First-principles data

Task: estimate the DFT (r2SCAN) result for IrV (Cmmm, No. 65).
Answer: resistivity times mean free path along worst axis 22.2 ×10⁻¹⁶ Ω m²

Task: estimate the hybrid DFT (HSE06) result for YKRb2Br6 (P2_1/c, No. 14).
Answer: theoretical band gap 5.8 eV

Q: What does r²SCAN+rVV10 give for Se2S (C2, No. 5)?
A: The volume is 26 Å³/atom.

Q: What does DFT (r2SCAN) give for Al3PdSr (Cmcm, No. 63)?
A: The electrons per atom (filled shells, Pd 4d) is 9.4, the band centre from the Fermi level (filled shells, Pd 4d) is -3.50 eV, the electrons per atom (filled shells, Al 3p) is 2.3 and the band centre from the Fermi level (filled shells, Al 3p) is -2.63 eV.